Calculated properties

amorphous indium-zinc oxide (5:1 In:Zn), O atom (bonded to 3 In; to 3 In and 1 Zn without the defect; 1.53 Å from the defect) at interstitial H (charge +1; as a hydroxyl; nearest metals Zn at 2.5 Å, Zn at 2.5 Å, In at 2.7 Å, In at 2.7 Å and In at 2.8 Å) / LAK on r2SCAN geometries (remark: such values missed their lab check; a learned potential made the glass) / ¹⁷O quadrupolar coupling constant C_Q 2.29 MHz
amorphous Ga-Zn oxide (Ga:Zn = 2:1), O atom (bonded to 1 Ga and 2 Zn; 3.45 Å from the defect) at an O vacancy (charge 0; the missing O was bonded to 2 Ga and 1 Zn; nearest metals Ga at 1.5 Å, Ga at 1.7 Å, Zn at 2.6 Å, Zn at 3.2 Å and Ga at 3.6 Å) / DFT-r2SCAN (remark: such values missed their lab check; a learned potential made the glass) / ¹⁷O quadrupolar coupling constant C_Q 4.97 MHz / asymmetry parameter η of the electric field gradient tensor 0.50
amorphous In-Ga-Zn oxide (In:Ga:Zn = 3:1:2), O atom (bonded to 2 In and 2 Zn; 3.15 Å from the defect) at an O vacancy holding two H (charge 0; as two H on metals; the missing O was bonded to 1 In and 2 Zn; nearest metals Zn at 2.0 Å, In at 2.0 Å, Zn at 2.3 Å, In at 3.2 Å and Ga at 3.5 Å) / DFT-r2SCAN (remark: such values missed their lab check; a learned potential made the glass) / ¹⁷O quadrupolar coupling constant C_Q 2.62 MHz / asymmetry parameter η of the electric field gradient tensor 0.80
amorphous In-Zn oxide (In:Zn = 2:1), O atom (bonded to 2 In and 1 Zn; 3.50 Å from the defect) at an O vacancy (charge +2; the missing O was bonded to 4 In; nearest metals In at 2.4 Å, In at 2.5 Å, In at 2.5 Å, In at 2.7 Å and Zn at 3.5 Å) / HSE06 on r2SCAN geometries (remark: such values missed their lab check; a learned potential made the glass) / ¹⁷O quadrupolar coupling constant C_Q 5.31 MHz
amorphous In-Ga-Zn-O (In:Ga:Zn = 1:4:1), O atom (bonded to 1 In, 1 Ga and 1 Zn at 1.91 to 2.44 Å), quenched structure 3, no defects / HSE06 on r2SCAN geometries (remark: such values missed their lab check; a learned potential made the glass) / ¹⁷O quadrupolar coupling constant C_Q 5.32 MHz
amorphous In-Zn oxide (In:Zn = 1:2), O atom (bonded to 2 In and 2 Zn at 2.02 to 2.08 Å), defect-free, quenched sample 6 / HSE06 on r2SCAN geometries (remark: such values missed their lab check; a learned potential made the glass) / ¹⁷O quadrupolar coupling constant C_Q 2.63 MHz
amorphous gallium-zinc oxide (1:2 Ga:Zn), O atom (of a hydroxyl; neighbours Zn at 1.87 Å (which has 4 O), Zn at 1.93 Å (4 O); H at 0.972 Å; 0.97 Å from the defect) at interstitial H (charge +1; as a hydroxyl; nearest metals Zn at 2.4 Å, Zn at 2.5 Å, Ga at 2.6 Å, Zn at 2.7 Å and Ga at 3.4 Å) / LAK on r2SCAN geometries (remark: such values missed their lab check; a learned potential made the glass; includes a lasting rearrangement of the glass; the sign means little, as η is near 1) / ¹⁷O quadrupolar coupling constant C_Q -6.26 MHz / asymmetry parameter η of the electric field gradient tensor 0.93
amorphous gallium-zinc oxide (5:1 Ga:Zn), O atom (bonded to 3 Ga; 3.44 Å from the defect) at an O vacancy (charge +2; the missing O was bonded to 2 Ga and 1 Zn; nearest metals Ga at 1.8 Å, Zn at 2.4 Å, Ga at 2.5 Å, Ga at 3.2 Å and Ga at 3.5 Å) / LAK on r2SCAN geometries (remark: such values missed their lab check; a learned potential made the glass) / ¹⁷O quadrupolar coupling constant C_Q 4.39 MHz
amorphous In-Ga-Zn-O (In:Ga:Zn = 1:2:1), O atom (bonded to 1 Ga and 3 Zn; 3.46 Å from the defect) at an O vacancy (charge 0; the missing O was bonded to 2 Ga and 2 Zn; nearest metals Ga at 1.3 Å, Zn at 1.8 Å, Zn at 2.0 Å, Ga at 2.4 Å and Ga at 3.2 Å) / DFT-r2SCAN (remark: such values missed their lab check; a learned potential made the glass; includes a lasting rearrangement of the glass) / ¹⁷O quadrupolar coupling constant C_Q 2.52 MHz / asymmetry parameter η of the electric field gradient tensor 0.71
amorphous gallium-zinc oxide (1:5 Ga:Zn), O atom (bonded to 4 Zn; 3.46 Å from the defect) at interstitial H (charge -1; as a hydroxyl; nearest metals Zn at 2.2 Å, Zn at 2.3 Å, Zn at 2.3 Å, Zn at 2.4 Å and Zn at 2.5 Å) / HSE06 on r2SCAN geometries (remark: such values missed their lab check; a learned potential made the glass; it may ionize in a larger cell; metals trap two of the electrons, and in HSE06 such forms are almost never as stable as charge +1) / ¹⁷O quadrupolar coupling constant C_Q 4.17 MHz
amorphous In-Ga-Zn-O (In:Ga:Zn = 5:1:6), O atom (neighbours Zn at 1.92 Å (which has 4 O), Zn at 1.96 Å (4 O), Zn at 2.08 Å (3 O), In at 2.16 Å (6 O); 2.92 Å from the defect) at an O vacancy holding one H (charge -1; as H on metal; the missing O was bonded to 1 In, 1 Ga and 2 Zn; nearest metals Ga at 1.5 Å, Zn at 1.9 Å, In at 2.0 Å, Zn at 2.7 Å and Zn at 2.8 Å) / HSE06 on r2SCAN geometries (remark: such values missed their lab check; a learned potential made the glass; it may ionize in a larger cell; metals trap two of the electrons, and in HSE06 such forms are almost never as stable as charge +1) / ¹⁷O quadrupolar coupling constant C_Q -1.98 MHz / asymmetry parameter η of the electric field gradient tensor 0.73
amorphous indium-zinc oxide (1:1 In:Zn), O atom (bonded to 3 In and 1 Zn; 2.92 Å from the defect) at an O vacancy with one H 4.6 Å away (charge -1; as H on metal; the missing O was bonded to 3 In and 1 Zn; the metals nearest to the vacant site are In at 1.7 Å, In at 2.3 Å, In at 2.5 Å, In at 2.5 Å and Zn at 3.5 Å) / HSE06 on r2SCAN geometries (remark: such values missed their lab check; a learned potential made the glass; it may ionize in a larger cell; metals trap two of the electrons, and in HSE06 such forms are almost never as stable as charge +1; the sign means little, as η is near 1) / ¹⁷O quadrupolar coupling constant C_Q 2.66 MHz
amorphous In-Ga-Zn-O (In:Ga:Zn = 2:1:3), O atom (bonded to 1 In and 3 Zn; to 1 In and 2 Zn without the defect; 3.00 Å from the defect) at an O vacancy holding two H (charge 0; as two H on metals; the missing O was bonded to 1 Ga and 3 Zn; nearest metals Zn at 1.9 Å, Zn at 2.0 Å, Zn at 2.5 Å, Ga at 3.2 Å and Zn at 3.3 Å) / HSE06 on r2SCAN geometries (remark: such values missed their lab check; a learned potential made the glass) / ¹⁷O quadrupolar coupling constant C_Q 4.17 MHz
amorphous gallium-zinc oxide (1:1 Ga:Zn), O atom (bonded to 2 Ga and 2 Zn at 1.90 to 2.14 Å), quenched structure 7, no defects / DFT-r2SCAN (remark: such values missed their lab check; a learned potential made the glass) / ¹⁷O quadrupolar coupling constant C_Q 2.62 MHz / asymmetry parameter η of the electric field gradient tensor 0.70
amorphous indium-gallium oxide (1:2 In:Ga), O atom (bonded to 2 In and 1 Ga; 2.82 Å from the defect) at interstitial H (charge -1; as H on metal; nearest metals Ga at 1.8 Å, In at 2.1 Å, In at 2.4 Å, In at 3.3 Å and Ga at 3.5 Å) / DFT-r2SCAN (remark: such values missed their lab check; a learned potential made the glass; usually not the lowest form at this charge; includes a lasting rearrangement of the glass) / ¹⁷O quadrupolar coupling constant C_Q 6.06 MHz / asymmetry parameter η of the electric field gradient tensor 0.38
a-InGaZnO4 model prepared by cooling at 270 K/ps, O atom (bonded to 1 In and 2 Zn; 3.03 Å from the defect) at interstitial H (charge -1; as a hydroxyl; nearest metals In at 2.4 Å, In at 2.6 Å, Zn at 2.6 Å, Zn at 2.8 Å and Ga at 2.9 Å) / LAK on r2SCAN geometries (remark: such values missed their lab check; a learned potential made the glass; it may ionize in a larger cell; metals trap two of the electrons, and in HSE06 such forms are almost never as stable as charge +1; includes a lasting rearrangement of the glass) / ¹⁷O quadrupolar coupling constant C_Q 4.49 MHz
amorphous indium-gallium oxide (1:1 In:Ga), O atom (bonded to 2 In and 1 Ga; 2.93 Å from the defect) at interstitial H (charge +1; as a hydroxyl; nearest metals Ga at 2.3 Å, Ga at 2.4 Å, Ga at 2.7 Å, Ga at 2.8 Å and In at 2.9 Å) / HSE06 on r2SCAN geometries (remark: such values missed their lab check; a learned potential made the glass) / ¹⁷O quadrupolar coupling constant C_Q 6.02 MHz
amorphous In-Ga-Zn-O (In:Ga:Zn = 2:3:1), O atom (bonded to 1 In and 2 Ga; 3.26 Å from the defect) at an O vacancy (charge 0; the missing O was bonded to 2 In and 2 Ga; nearest metals Ga at 1.6 Å, In at 1.8 Å, In at 2.5 Å, Ga at 2.8 Å and Zn at 2.9 Å) / DFT-r2SCAN (remark: such values missed their lab check; a learned potential made the glass) / ¹⁷O quadrupolar coupling constant C_Q 5.72 MHz / asymmetry parameter η of the electric field gradient tensor 0.40
amorphous In-Ga-Zn-O (In:Ga:Zn = 1:1:2), O atom (bonded to 2 Ga and 1 Zn; 3.12 Å from the defect) at an O vacancy (charge +2; the missing O was bonded to 1 In and 2 Zn; nearest metals Zn at 2.0 Å, Zn at 2.4 Å, In at 2.7 Å, Ga at 3.1 Å and Ga at 3.5 Å) / HSE06 on r2SCAN geometries (remark: such values missed their lab check; a learned potential made the glass) / ¹⁷O quadrupolar coupling constant C_Q 5.65 MHz
amorphous indium-gallium oxide (2:1 In:Ga), O atom (bonded to 2 In and 1 Ga; 3.48 Å from the defect) at an O vacancy holding one H (charge +1; as H on metal; the missing O was bonded to 2 In and 1 Ga; nearest metals Ga at 2.0 Å, In at 2.1 Å, In at 2.2 Å, In at 3.4 Å and In at 3.6 Å) / HSE06 on r2SCAN geometries (remark: such values missed their lab check; a learned potential made the glass; includes a lasting rearrangement of the glass) / ¹⁷O quadrupolar coupling constant C_Q 4.83 MHz
amorphous In-Ga-Zn-O (In:Ga:Zn = 3:2:1), O atom (bonded to 3 In and 1 Ga; to 2 In and 1 Ga without the defect; 2.74 Å from the defect) at interstitial H (charge -1; as H on metal; nearest metals Ga at 1.6 Å, Ga at 2.9 Å, In at 3.0 Å, Zn at 3.5 Å and Ga at 3.5 Å) / LAK on r2SCAN geometries (remark: such values missed their lab check; a learned potential made the glass; usually not the lowest form at this charge) / ¹⁷O quadrupolar coupling constant C_Q 1.42 MHz
glassy In2O3, O atom (bonded to 4 In; 3.40 Å from the defect) at interstitial H (charge -1; as a hydroxyl; nearest metals In at 2.6 Å, In at 2.7 Å, In at 2.7 Å, In at 2.9 Å and In at 3.5 Å) / LAK on r2SCAN geometries (remark: such values missed their lab check; a learned potential made the glass; it may ionize in a larger cell; metals trap two of the electrons, and in HSE06 such forms are almost never as stable as charge +1; includes a lasting rearrangement of the glass) / ¹⁷O quadrupolar coupling constant C_Q 2.65 MHz
amorphous In-Ga-Zn-O (In:Ga:Zn = 2:1:1), O atom (bonded to 2 In, 1 Ga and 1 Zn; 3.38 Å from the defect) at interstitial H (charge -1; as H on metal; nearest metals Ga at 1.6 Å, In at 2.6 Å, Ga at 2.7 Å, Zn at 2.7 Å and Ga at 2.8 Å) / DFT-r2SCAN (remark: such values missed their lab check; a learned potential made the glass; usually not the lowest form at this charge; the sign means little, as η is near 1) / ¹⁷O quadrupolar coupling constant C_Q -2.79 MHz / asymmetry parameter η of the electric field gradient tensor 0.95
amorphous In-Ga-Zn oxide (In:Ga:Zn = 5:1:3), O atom (bonded to 2 In and 2 Zn; 3.56 Å from the defect) at interstitial H (charge -1; as a hydroxyl; nearest metals Zn at 2.4 Å, Zn at 2.5 Å, In at 2.7 Å, In at 3.0 Å and Zn at 3.1 Å) / LAK on r2SCAN geometries (remark: such values missed their lab check; a learned potential made the glass; it may ionize in a larger cell; metals trap two of the electrons, and in HSE06 such forms are almost never as stable as charge +1) / ¹⁷O quadrupolar coupling constant C_Q 3.14 MHz